First-principles data

Si0.5Ge0.5(100)-(2×1) with one H on each dimer atom, then O added at 1.6 per nm², recoil ejection of SiH from the surface, SiH given 11.69 eV along the outward surface normal as one unit, bound to the surface by 2 Si-Ge and 1 Si-O bonds, Si 1.36 Å beneath the top atom, 1.22 nm² cell, T = 0 K, one MD run | r2SCAN molecular dynamics | rise of the SiH (at 6.11 fs) 0.53 Å | rise of the SiH (at 12.92 fs) 1.06 Å | rise of the SiH (at 19.96 fs) 1.51 Å | rise of the SiH (at 30.08 fs) 2.03 Å | rise of the SiH (at 42.14 fs) 2.53 Å | rise of the SiH (at 56.86 fs) 3.03 Å